Calculated properties

| formula | case | theory | remark | shortest bond length In-O [Å] | longest bond length In-O [Å] | shortest bond length In-F (to the adsorbate) [Å] | longest bond length In-F (to the adsorbate) [Å] |
|---|---|---|---|---|---|---|---|
| C-type (bixbyite) In2O3(111) without adsorbates | surface In atom (bonded to 4 O, and to 2 F of the adsorbate; 1.0 Å below the adsorbate-free surface's top heavy atom) beside reacted WF6 (split into F5W (on In and O) and F (on In)), adsorbate coverage of 0.56 per nm² | r²SCAN+rVV10 | other products may be lower | 2.11 | 2.13 | 2.26 | 2.31 |